NbSiSb (P4/nmm) by MACE-MPA-0 (machine-learned potential) → modulus of rigidity (Hill average) 87.66 GPa, aggregate Young's modulus Y (VRH) 224.7 GPa, elastic constant C11 280.0 GPa, elastic constant C12 128.3 GPa, elastic constant C13 125.3 GPa, elastic constant C33 232.0 GPa
Nb2PdSi2 (P4/mbm), (100) surface, 12.8 Å film by rev-vdW-DF2 (remark: doubtful: it includes the strain energy of another functional's geometry) → surface formation energy 2.58 J/m^2